Simulation summary

Si(100)-(2×1):Cl with one Cl on each dimer atom, etch step Cl2(g) → Cl (held as an anion, near the surface but with no covalent bond to it) + Cl (on the site's own Si and its neighbour Si), with the surface's Si-Si (the named bond) parted (the first reaction of Cl2 near the Si-Si dimer bond of (*Si)2(*SiCl)SiCl), 1.18 nm^2 surface supercell | r2SCAN+rVV10 (remark: this method missed its lab check on barriers; another bond may react more easily) | activation energy from the adsorbed state: 0.64 eV | transition-state energy relative to the separated reactants: 0.46 eV | energy barrier for the back reaction: 0.73 eV | overall barrier height, max(E_j − E_i) for state j after state i: 0.64 eV
SiO2(101) (α-cristobalite, 4.9 F/nm²), etch step (*O)2SiF2 + CH3F(g) → (*O)SiF3 + *OCH3 (CH3F breaking the Si-O back bond; once the site has reacted with 1 HF), supercell cross-section 1.63 nm² | HSE06-D3(BJ)//r2SCAN+rVV10 with a CCSD(T) cluster correction (remark: r2SCAN+rVV10 missed its lab check on barriers) | activation energy from the adsorbed state: 2.89 eV | transition-state energy relative to the separated reactants: 2.64 eV | energy barrier for the reverse reaction: 2.94 eV | E_a,overall (largest value of later-state energy minus earlier-state energy): 2.89 eV